DFT results

MgPd8Au2 in C2/m was studied in DFT-r2SCAN, where its magnesium electric field gradient (Vzz) equals 0.11 ×10²¹ V/m², its Mg quadrupolar asymmetry parameter ηQ equals 0.10, its absolute value of eQV_zz/h at the magnesium nucleus equals 0.537 MHz and its highest NQR transition frequency for Mg equals 0.161 MHz.
Within DFT-r2SCAN, Mn6Fe2Co in P21/m is found to have a ρλ along the worst axis of 105 ×10⁻¹⁶ Ω m².
BaIr12B6 in R-3m was studied in DFT-r2SCAN, where its mean Bader effective charge QB of Ba equals 1.35 e, its mean Bader effective charge QB of Ir equals -0.20 e and its mean Bader effective charge QB of B equals 0.18 e.
NbVFe2Sb2 in Pm was studied in DFT-r2SCAN, where its mean Bader effective charge QB of Nb equals 1.09 e, its mean Bader effective charge QB of V equals 1.01 e, its mean Bader effective charge QB of Fe equals -0.65 e and its mean Bader effective charge QB of Sb equals -0.40 e.